Calculated properties

crystal  space group  case  method  remark  result
ZnGa$_2$GeN$_4$  I$\bar{4}$2m  (110) facet, against: GaN  band alignment in G0W0 (on r²SCAN's bands)  -  electron affinity by G0W0 3.90 eV; barrier for electrons from GaN by G0W0 -0.43 eV; barrier for holes from GaN by G0W0 0.16 eV; limiting barrier from GaN by G0W0 -0.43 eV
Ba$_3$Ta$_2$O$_8$  R$\bar{3}$m  (10$\bar{1}$1) facet  G0W0 from r²SCAN, with the vacuum from r²SCAN  about 1.9 eV more on a face of like energy  electron affinity by G0W0 -0.39 eV; ionisation energy by G0W0 at the most stable face 6.34 eV
Sr$_2$ZrO$_4$  Pbam  (101) facet  G0W0 from r²SCAN, with the vacuum from r²SCAN  -  electron affinity by G0W0 0.15 eV; ionisation energy by G0W0 at the most stable face 5.89 eV
Sm2O3  C2/m  (20-1) surface  G0W0 from r²SCAN, with the vacuum from r²SCAN  4f levels left out  electron affinity by G0W0 1.44 eV; ionisation energy by G0W0 at the most stable face 7.33 eV